First-principles data

HSE06 hybrid DFT run on orthorhombic Ca₂Ru₂O₇ [Ima2, orthorhombic] finished: computed bandgap energy = 1.7 eV
r2SCAN meta-GGA run on triclinic Y₃Zr₉Pt₉Au₃Sb₁₆ [P1, triclinic] finished: ΔEf = -0.9 eV per atom
r2SCAN meta-GGA run on rhombohedral GeBrCl [R3m, rhombohedral], (0001) facet finished: E_surf = 0.0 J m⁻²
ensemble Monte Carlo (on r2SCAN's valleys corrected by HSE06) run on zinc blende InP finished: electron ⟨v⟩ over the first 50 nm travelled at F = 100 kV/cm = 4.66 10⁷ cm/s, electron drift velocity under an applied field of 100 kV/cm = 0.93 10⁷ cm/s
r2SCAN meta-GGA run on triclinic CrFeAl₄ [P1, triclinic] finished: site magnetic moment (max.) = 2.59 μ_B, net magnetization = 0.00 T, spin polarization ratio at the Fermi energy (absolute value) = 0.00 %, energy by which FM order is favored over the best competing order = -152 meV per magnetic atom
r2SCAN meta-GGA run on orthorhombic Ba₂HgTe₃ [Pnma, orthorhombic], (111) facet finished: E_surf = 0.4 J m⁻²
r2SCAN's bands fitted to HSE06's (with spin-orbit coupling) run on tetragonal HfS [I4₁md, tetragonal] finished: Eg used (HSE06+SOC, < 0 for band overlap) = 0.14 eV
r2SCAN meta-GGA run on triclinic CoAl₅(BO₃)₆ [P1̄, triclinic] finished: shear modulus = 154 GPa, Young's modulus = 377 GPa